Simulation summary

Dy2AgO4 in Cmce / hybrid DFT (HSE06) (remark: 4f levels left out) / computed minimum vertical gap between the valence and conduction bands 1.56 eV / computed Eg (with SOC) 1.27 eV
TiVC in #122, hydrogen interstitial / DFT (r2SCAN) / interstitial hydrogen binding energy 0.56 eV / change in cell volume induced by one extra hydrogen atom 0.8 Å^3 / change in the cell's net magnetic moment due to a single hydrogen interstitial 0.00 Bohr magnetons
GaAlTe2 in P-6m2 / DFT (r2SCAN) / volume 32.3 Å3/atom
GdScO2 in #166, (01-12) face / band alignment (HSE06, as a correction to r2SCAN) / HSE06 conduction band offset relative to InP 2.18 eV / HSE06 hole injection barrier from InP -2.94 eV / HSE06 limiting barrier height from InP at the most stable surface -2.94 eV
hexagonal GST-147 in #164, (10-13) face / DFT (r2SCAN) / specific surface energy 0.24 J m⁻²
CuAu-ordered Ga0.5Al0.5As in #115, elements: metals / hybrid DFT (HSE06) / minimum swap energy ΔE_swap over pairs of unlike atoms -0.01 eV
Al2SiTe in I-42d, interstitial C / the study of a defect (r2SCAN, against HSE06's band edges) / defect formation energy for a midgap Fermi level, minimized over the allowed atomic chemical potentials 3.57 eV / interstitial formation energy at mid-gap (elemental reference) 2.97 eV
CaCoO2 in #63 / DFT (r2SCAN) (remark: the magnetic order is undecided) / highest magnetic moment on any atom 0.74 Bohr magnetons / μ_0M_s 0.00 T / E(lowest non-FM order) − E(FM) -1 meV per magnetic atom
CaPbTe2 in #166, (0001) face / r2SCAN+rVV10 / specific surface energy 0.52 J m⁻²
La3AlC3 in #51, (1 0 0) face / r2SCAN+D4 / specific surface energy 1.29 J m⁻²
aluminum antimonate in #60 / DFT (r2SCAN) / modulus of elasticity in shear 150 GPa / modulus of elasticity in tension 371 GPa
InSiAs in Imm2, interstitial H / r2SCAN+rVV10, against HSE06's band edges / depth of the defect's deepest level from the nearer band edge 0.53 eV / donor level below the CBM 0.53 eV / acceptor level above the VBM 0.64 eV / ΔE_form(H_i, q = +1) at the VBM 1.00 eV
Hf2Ti3Ga4 in P21/c, (30-2) surface / RPBE / E_ads(H) from RPBE -1.091 eV
TiV8W3 in P3m1 / DFT (r2SCAN) / crystallographic density Dx 9.82 g/cm^3 / E_hull (compound itself excluded from the hull) 7 meV per atom / cohesive energy (E_coh) 5.54 eV atom⁻¹ / DOS at the Fermi level 0.53 per eV per atom
RbNa2Bi in #59, chlorine interstitial / the study of a defect (r2SCAN+rVV10, against HSE06's band edges, with one trapped carrier's self-interaction removed) / defect formation energy for a midgap Fermi level, minimized over the allowed atomic chemical potentials 1.26 eV / interstitial formation energy at mid-gap (elemental reference) -2.76 eV
wurtzite-stannite copper cadmium germanium sulfide in #31 / an optimally tuned hybrid (PBE-based) / tuned amount of Fock exchange in the short range 26.0 % / position variance ⟨r²⟩ − ⟨r⟩² of the tuning Wannier function 0.64 Å²